Q: What does r2SCAN ΔSCF give for a Ga atom (neighbours O at 1.80, 1.88, 1.89 and 1.92 Å; nearest metal Ga at 3.04 Å) in amorphous In-Ga-Zn-O (In:Ga:Zn = 1:2:1) (defect-free, melt-quenched sample 5) (remark: not checked against measurements; a learned potential made the glass)?
A: The XPS chemical shift ΔEb of the Ga 2p level relative to its mean in the defect-free film is 0.53 eV.

Task: estimate the LAK ΔSCF on r2SCAN geometries result for a Ga atom (with a share of the trapped electrons; neighbours O at 1.86, 1.87 and 1.92 Å; nearest metal Ga at 2.43 Å; 1.75 Å from the defect) at an O vacancy (charge 0; the missing O was bonded to 2 Ga and 1 Zn; nearest metals Ga at 1.4 Å, Ga at 1.7 Å, Zn at 2.3 Å, Ga at 3.1 Å and Ga at 3.1 Å) in a-GaZnO (Ga:Zn = 2:1) (remark: not checked against measurements; a learned potential made the glass).
Answer: XPS chemical shift ΔEb of the Ga 2p level relative to its mean in the defect-free film -0.62 eV

Task: estimate the r2SCAN ΔSCF result for a Ga atom (neighbours O at 1.87, 1.89, 1.91 and 2.17 Å; H at 1.69 Å; nearest metal Zn at 2.93 Å; 1.69 Å from the defect) at an O vacancy with one H 2.4 Å away (charge -1; as H on metal; the missing O was bonded to 1 In, 1 Ga and 2 Zn; the metals nearest to the vacant site are Zn at 1.5 Å, Zn at 1.6 Å, In at 2.0 Å, Ga at 3.0 Å and Ga at 3.6 Å) in amorphous In-Ga-Zn-O (In:Ga:Zn = 1:1:2) (remark: not checked against measurements; a learned potential made the glass; it may ionize in a larger cell; metals trap two of the electrons, and in HSE06 such forms are almost never as stable as charge +1; includes a lasting rearrangement of the glass; without the cell's charged background, about 0.2 eV higher per unit of positive charge).
Answer: XPS chemical shift ΔEb of the Ga 2p level relative to its mean in the defect-free film -0.26 eV

Task: estimate the HSE06 ΔSCF on r2SCAN geometries result for a Ga atom (with a share of the trapped electrons; neighbours O at 1.89, 1.91 and 1.95 Å; nearest metal In at 2.66 Å; 1.62 Å from the defect) at an O vacancy holding one H (charge -1; as H on metal; the missing O was bonded to 3 In and 1 Ga; nearest metals Ga at 1.6 Å, In at 1.8 Å, In at 2.3 Å, In at 2.7 Å and In at 3.4 Å) in amorphous In-Ga-Zn-O (In:Ga:Zn = 3:1:1) (remark: not checked against measurements; a learned potential made the glass; metals trap two of the electrons, and in HSE06 such forms are almost never as stable as charge +1; without the cell's charged background, about 0.2 eV higher per unit of positive charge).
Answer: XPS chemical shift ΔEb of the Ga 2p level relative to its mean in the defect-free film -0.27 eV

Task: estimate the HSE06 ΔSCF on r2SCAN geometries result for a Ga atom (neighbours O at 1.88, 1.89, 2.02 and 2.06 Å; H at 1.66 Å; nearest metal Zn at 3.04 Å; 1.66 Å from the defect) at interstitial H (charge -1; as H on metal; nearest metals Ga at 1.7 Å, Ga at 1.8 Å, Ga at 2.6 Å, Zn at 2.7 Å and In at 3.1 Å) in amorphous In-Ga-Zn oxide (In:Ga:Zn = 1:4:1) (remark: not checked against measurements; a learned potential made the glass; usually not the lowest form at this charge; without the cell's charged background, about 0.2 eV higher per unit of positive charge).
Answer: XPS chemical shift ΔEb of the Ga 2p level relative to its mean in the defect-free film -0.03 eV

Task: estimate the LAK ΔSCF on r2SCAN geometries result for a Ga atom (neighbours O at 1.83, 1.84 and 1.91 Å; H at 1.55 Å; nearest metal Ga at 2.98 Å; 1.55 Å from the defect) at interstitial H (charge -1; as H on metal; nearest metals Ga at 1.6 Å, Zn at 2.2 Å, Zn at 2.8 Å, Ga at 2.9 Å and Ga at 3.0 Å) in a-GaZnO (Ga:Zn = 5:1) (remark: not checked against measurements; a learned potential made the glass; usually not the lowest form at this charge; without the cell's charged background, about 0.2 eV higher per unit of positive charge).
Answer: XPS chemical shift ΔEb of the Ga 2p level relative to its mean in the defect-free film -0.07 eV

Task: estimate the r2SCAN ΔSCF on HSE06 geometries result for a Ga atom (bonded to 4 O at 1.75 to 1.94 Å; 3.3 Å from the defect's centre; 4.8 Å into the amorphous InGaZnO4 from the interface) at an O vacancy with added H (charge +3; 2.4 Å into the amorphous InGaZnO4 from the interface) in a stack of amorphous SiO2 on amorphous InGaZnO4 (model 2) (remark: atoms' shifts narrowly missed their lab check; one small model of the interface; includes a wider rearrangement of the stack; an unsure alignment; atoms move off their sites; the passivant doesn't stay bonded at the defect).
Answer: Ga 2p BE shift vs. the same atom without the defect 0.74 eV

Q: What does HSE06 ΔSCF on r2SCAN geometries give for a Ga atom (neighbours O at 1.83, 1.86, 1.87 and 1.89 Å; nearest metal Ga at 3.07 Å; 1.77 Å from the defect) at an O vacancy (charge +2; the missing O was bonded to 3 In and 1 Ga; nearest metals Ga at 1.8 Å, In at 2.1 Å, In at 2.1 Å, In at 2.6 Å and Ga at 3.8 Å) in a-InGaO (In:Ga = 2:1) (remark: not checked against measurements; a learned potential made the glass; includes a lasting rearrangement of the glass; without the cell's charged background, about 0.2 eV higher per unit of positive charge)?
A: The XPS chemical shift ΔEb of the Ga 2p level relative to its mean in the defect-free film is 0.05 eV.